DFT results

Within r²SCAN, ordered Hf0.5Zr0.5TaO4 (Pm) (under uniaxial strain of -4.5% in the [100] direction) is found to have a maximum first-shell Hf–neighbour separation r_max of 2.209 angstrom and an average transverse strain of 1.551 %. Hf4S5Te3 (Pm) (+1.5% uniaxial strain along [010]) was studied in PBE+D3(BJ), where its maximum first-shell Hf–neighbour separation r_max equals 2.881 angstrom and its average transverse strain equals -0.274 %. Within PBE, Hf5TaN6 (Amm2) (+1.6% biaxial strain in the (001) plane) is found to have a maximum first-shell Hf–neighbour separation r_max of 2.316 angstrom and a lattice strain Δd/d_0 of the (001) planes of -0.838 %. Within PBE, HfWO5 (Pmn21) is found to have a maximum first-shell Hf–neighbour separation r_max of 2.128 angstrom. Within r2SCAN+D3(BJ), Hf3NbS8 (P2/m) (under uniaxial strain of -1.5% in the [010] direction) is found to have a maximum first-shell Hf–neighbour separation r_max of 2.540 angstrom and an average transverse strain of 0.255 %. Within PBE+D3(BJ), ordered Hf0.25Zr0.75S0.5Se1.5 (Pm) (under uniaxial strain of +3% in the [010] direction) is found to have a maximum first-shell Hf–neighbour separation r_max of 2.705 angstrom and an average transverse strain of -0.550 %. ordered Hf0.375Ti0.625N (Pmmm) (under uniaxial strain of -0.8% in the [100] direction) was studied in PBE, where its maximum first-shell Hf–neighbour separation r_max equals 2.227 angstrom and its average transverse strain equals 0.133 %. Hf2TiCrN4 (P2/m) (-1.5% biaxial strain in the (100) plane) was studied in PBE, where its maximum first-shell Hf–neighbour separation r_max equals 2.213 angstrom and its lattice strain Δd/d_0 of the (100) planes equals 1.220 %. ordered Hf0.25Ti0.75N (C2/m) (biaxial ε_∥ = +2.4%, (100) plane) was studied in PBEsol, where its maximum first-shell Hf–neighbour separation r_max equals 2.296 angstrom and its lattice strain Δd/d_0 of the (100) planes equals -1.706 %. Within r²SCAN, KBiHf2O6 (Pmm2) (under uniaxial strain of -3% in the [010] direction) is found to have a maximum first-shell Hf–neighbour separation r_max of 2.226 angstrom and an average transverse strain of 0.906 %. ordered Hf0.5Zr0.5O2 (C2/m) (biaxial ε_∥ = -1%, (010) plane) was studied in PBE, where its maximum first-shell Hf–neighbour separation r_max equals 2.210 angstrom and its lattice strain Δd/d_0 of the (010) planes equals 0.925 %. Within PBE, HfSn3O8 (Pmmm) is found to have a maximum first-shell Hf–neighbour separation r_max of 2.098 angstrom. Hf2ZrSiSe8 (Amm2) was studied in PBE+D3(BJ), where its maximum first-shell Hf–neighbour separation r_max equals 2.779 angstrom. ordered Hf0.5Zr0.25Ti0.25N (Cm) (biaxial ε_∥ = +3%, (010) plane) was studied in PBEsol, where its maximum first-shell Hf–neighbour separation r_max equals 2.333 angstrom and its lattice strain Δd/d_0 of the (010) planes equals -1.873 %. Within PBEsol, ordered Hf0.25Ti0.75O2 (C2/m) (under uniaxial strain of -1.5% in the [010] direction) is found to have a maximum first-shell Hf–neighbour separation r_max of 2.063 angstrom and an average transverse strain of 0.510 %. HfZr2NbO8 (Pmm2) (under uniaxial strain of +1.6% in the [001] direction) was studied in PBE, where its maximum first-shell Hf–neighbour separation r_max equals 2.062 angstrom and its average transverse strain equals -0.156 %.